Computed values

Ag2HgSnSe2S2 in C2 / r²SCAN+rVV10 / electrons per atom (filled shells, Sn 5p): 2.0 / electrons per atom (filled shells, Se 4p): 4.7 / band centre from the valence band top (filled shells, Se 4p): -2.83 eV / electrons per atom (filled shells, S 3p): 4.8 / band centre from the valence band top (filled shells, S 3p): -3.19 eV
CsHSeO3 in P-1 / DFT-r2SCAN / electrons per atom (filled shells, O 2p): 4.9 / band centre from the valence band top (filled shells, O 2p): -2.47 eV
RbBiBeS3 in P21/m / r²SCAN+rVV10 / electrons per atom (filled shells, Rb 4p): 6.0 / band centre from the valence band top (filled shells, Rb 4p): -10.32 eV / electrons per atom (filled shells, Bi 6s): 1.9 / band centre from the valence band top (filled shells, Bi 6s): -9.47 eV / electrons per atom (filled shells, Bi 6p): 2.1 / electrons per atom (filled shells, S 3p): 4.8
Y8Mg in Fmmm / DFT-r2SCAN / electrons per atom (filled shells, Y 4d): 2.1 / band centre from the Fermi level (filled shells, Y 4d): -0.95 eV
Pd2Ag in C2/m / DFT-r2SCAN / electrons per atom (filled shells, Pd 4d): 9.4 / band centre from the Fermi level (filled shells, Pd 4d): -2.10 eV / electrons per atom (filled shells, Ag 4d): 9.8 / band centre from the Fermi level (filled shells, Ag 4d): -4.15 eV
Mn4AlGe in Pmc2_1 / DFT-r2SCAN / electrons per atom (filled shells, Ge 4p): 3.4 / band centre from the Fermi level (filled shells, Ge 4p): -3.95 eV
ScCuGe in P-62m / DFT-r2SCAN / electrons per atom (filled shells, Sc 3d): 1.9 / band centre from the Fermi level (filled shells, Sc 3d): -2.33 eV / electrons per atom (filled shells, Cu 3d): 9.7 / band centre from the Fermi level (filled shells, Cu 3d): -3.46 eV / electrons per atom (filled shells, Ge 4s): 1.4 / band centre from the Fermi level (filled shells, Ge 4s): -9.25 eV
ScRu2Ge2 in I4/mmm / DFT-r2SCAN / electrons per atom (filled shells, Sc 3d): 1.6 / band centre from the Fermi level (filled shells, Sc 3d): -1.96 eV / electrons per atom (filled shells, Ru 4d): 7.5 / band centre from the Fermi level (filled shells, Ru 4d): -2.28 eV / electrons per atom (filled shells, Ge 4s): 1.3 / band centre from the Fermi level (filled shells, Ge 4s): -9.41 eV
Ca2PtAl4Ge2 in I4/mmm / DFT-r2SCAN / electrons per atom (filled shells, Pt 5d): 9.0 / band centre from the Fermi level (filled shells, Pt 5d): -5.35 eV / electrons per atom (filled shells, Al 3p): 2.1 / band centre from the Fermi level (filled shells, Al 3p): -4.57 eV / electrons per atom (filled shells, Ge 4s): 1.5 / band centre from the Fermi level (filled shells, Ge 4s): -8.87 eV
C16H12N2OS in P-1 / r²SCAN+rVV10 / electrons per atom (filled shells, N 2p): 3.4 / band centre from the valence band top (filled shells, N 2p): -5.04 eV / electrons per atom (filled shells, S 3p): 3.9 / band centre from the valence band top (filled shells, S 3p): -3.35 eV
Y3CoAl3Si2 in P-62m / DFT-r2SCAN / electrons per atom (filled shells, Si 3p): 3.0 / band centre from the Fermi level (filled shells, Si 3p): -2.91 eV
BaTiTe3 in P6_3/mmc / r²SCAN+rVV10 / electrons per atom (filled shells, Ba 5p): 6.0 / band centre from the Fermi level (filled shells, Ba 5p): -14.09 eV / electrons per atom (filled shells, Ti 3d): 2.8 / band centre from the Fermi level (filled shells, Ti 3d): -2.37 eV / electrons per atom (filled shells, Te 5s): 1.9 / band centre from the Fermi level (filled shells, Te 5s): -10.95 eV
LaMgAuZn in F-43m / DFT-r2SCAN / electrons per atom (filled shells, La 5d): 3.2 / band centre from the Fermi level (filled shells, La 5d): -2.01 eV / electrons per atom (filled shells, La 4f): 0.2 / band centre from the Fermi level (filled shells, La 4f): -1.97 eV / electrons per atom (filled shells, Au 5d): 9.6 / band centre from the Fermi level (filled shells, Au 5d): -4.62 eV
C16H12BrN3S in P-1 / r²SCAN+rVV10 / electrons per atom (filled shells, S 3p): 3.1 / band centre from the valence band top (filled shells, S 3p): -5.37 eV / electrons per atom (filled shells, Br 4p): 5.0 / band centre from the valence band top (filled shells, Br 4p): -3.88 eV
C24H22O12P4Rb2 in P-1 / r²SCAN+rVV10 / electrons per atom (filled shells, Rb 4p): 6.0 / band centre from the valence band top (filled shells, Rb 4p): -8.93 eV / electrons per atom (filled shells, H 1s): 0.6 / band centre from the valence band top (filled shells, H 1s): -6.03 eV / electrons per atom (filled shells, C 2p): 2.9 / band centre from the valence band top (filled shells, C 2p): -4.39 eV
LaPtCu in P6_3/mmc / DFT-r2SCAN / electrons per atom (filled shells, La 5d): 2.1 / band centre from the Fermi level (filled shells, La 5d): -2.98 eV / electrons per atom (filled shells, La 4f): 0.2 / band centre from the Fermi level (filled shells, La 4f): -2.49 eV / electrons per atom (filled shells, Pt 5d): 9.1 / band centre from the Fermi level (filled shells, Pt 5d): -3.42 eV